At the PBEsol+DMFT level, the (100) surface of Rb2VCl3F (Immm) (6.3 Å film) (remark: not the ground state) shows a largest screened d-shell local moment in the paramagnetic phase of 2.967 Bohr magnetons and a largest instantaneous d-shell magnetic moment of 3.017 Bohr magnetons.